- low-density amorphous InGaZnO4 (5.53 g/cm³), O atom (bonded to 1 Ga and 2 Zn; 3.49 Å from the defect) at an O vacancy (charge 0; the missing O was bonded to 1 Ga and 2 Zn; nearest metals Ga at 1.4 Å, Zn at 1.8 Å, Ga at 2.9 Å, Zn at 3.1 Å and Ga at 3.8 Å): r2SCAN meta-GGA (remark: such values missed their lab check; a learned potential made the glass) ¹⁷O C_Q -5.45 MHz, asymmetry parameter η of the electric field gradient tensor 0.87